Compound	Case	Functional	Remark	Result
α-cristobalite SiO2(101) with 4.9 single silanols per nm²	etch step (*CH2)(*O)2SiF + H(g) → (*CH2)(*O)SiHF + *O• (H• breaking the Si-O back bond, from the Si side; CH2 in place of one of the site's O neighbours), 1.63 nm² cell	r2SCAN+rVV10	the saddle may be that of another motion	Si-H distance at the transition state (a bond that the reaction forms) 1.48 Å; silicon–oxygen separation in the transition state for the bond that breaks 3.02 Å
otherwise H-passivated Ge(110) surface	reaction Si2H5* + H* → SiH2* + SiH4(g) (elimination from an adsorbed fragment; the group's SiH3 leaves with the other site's H) at two bonded surface atoms (Ge-Si2H5 and Ge-H), 1.36 nm² surface cell	r2SCAN+rVV10	-	TS distance between the Si and H atoms that become bonded 1.63 Å; d(Si–Si) at the TS (bond cleaved) 2.69 Å; R(Ge-H) in the transition-state geometry, bond broken 2.11 Å; lower bound on ν_imag at the transition state 735 cm^-1